Computed values

gaseous BBr, name: boron monobromide
functional: binary-encounter-Bethe (BEB) theory on Hartree-Fock orbitals with an ωB97M-V threshold
remark: not checked against measurements
total electron-impact ionization cross section at 10 eV: 0.0104 Å²
total electron-impact ionization cross section at 12 eV: 0.337 Å²
total electron-impact ionization cross section at 15 eV: 1.24 Å²
total electron-impact ionization cross section at 20 eV: 2.77 Å²
total electron-impact ionization cross section at 30 eV: 4.59 Å²
total electron-impact ionization cross section at 50 eV: 5.81 Å²

gaseous ZrCl3(NMe2), name: trichloro(dimethylamido)zirconium
functional: binary-encounter-Bethe (BEB) theory on Hartree-Fock orbitals with an ωB97M-V threshold
remark: not checked against measurements; Hartree-Fock's electronic state may differ from DFT's
total electron-impact ionization cross section at 10 eV: 0.109 Å²
total electron-impact ionization cross section at 12 eV: 0.400 Å²
total electron-impact ionization cross section at 15 eV: 2.14 Å²
total electron-impact ionization cross section at 20 eV: 6.81 Å²
total electron-impact ionization cross section at 30 eV: 13.3 Å²
total electron-impact ionization cross section at 50 eV: 18.7 Å²